Simulation summary

## InGaZnO4 with an amorphous structure, O atom (neighbours Ga at 1.84 Å (which has 4 O), Zn at 1.95 Å (4 O), In at 2.07 Å (5 O)), undefected host, quenched structure no. 2, broadening width 1 eV, energies corrected to reproduce the experimental peak in ZnO
r2SCAN with half a core hole results
remark: not checked against measurements; a learned potential made the glass
O K-edge XAS peak cross-section (1st of 4 peaks): 0.81 Mb
σ_peak (O K-edge, 2nd of 4 peaks): 1.14 Mb
σ_peak (O K-edge XAS, peak 3 of 4): 0.48 Mb
O K-edge NEXAFS peak height (absolute cross section, 4th of 4 peaks): 0.54 Mb